YScH₂Br₄ in Pm | r²SCAN+rVV10 | net magnetization 0.00 μ_B/atom
YbHgSn in P6₃mc | r2SCAN | net magnetization 0.00 μ_B/atom
BaMgI4 in I41/a | r²SCAN+rVV10 | net magnetization 0.00 μ_B/atom
CsKCdTe2 in I-4m2 | HSEsol | net magnetization 0.00 μ_B/atom
Th(PO2Cl2)(PO4) in P21/c | r²SCAN+rVV10 | net magnetization 0.00 μ_B/atom
UOF in P4/nmm | r2SCAN | net magnetization 0.00 μ_B/atom
SnI₄ in P2/c | r²SCAN+rVV10 | net magnetization 0.00 μ_B/atom
TiVMoB7 in R-3m | r2SCAN | net magnetization 0.00 μ_B/atom
RbFe₂Br₇ in C2 | r²SCAN+rVV10 | net magnetization 0.00 μ_B/atom
WO3 in P21/c | r²SCAN+rVV10 | net magnetization 0.00 μ_B/atom
CsTlO2 in Pbca | r²SCAN+rVV10 | net magnetization 0.00 μ_B/atom
RbGaZrF6 in Cmcm | r2SCAN | net magnetization 0.00 μ_B/atom
CsRbTa2O6 in C2/m | r2SCAN | net magnetization 0.00 μ_B/atom
BiClF8 in Cmcm | r2SCAN | net magnetization 0.00 μ_B/atom
Cr₄B₆O₁₅ in R3 | r²SCAN+U | net magnetization 0.00 μ_B/atom
Cs₂CaThO₄ in Pnnm | r2SCAN | net magnetization 0.00 μ_B/atom